Computed values

Crystal, Space group, System, Functional, Remark, DOS near EF (about ±0.2 eV) [states/eV per atom]
ErFe2Si2, I4/mmm, "under biaxial strain of +2% in the (001) plane, other dimensions fixed", DFT (PBEsol), doubtful, 2.189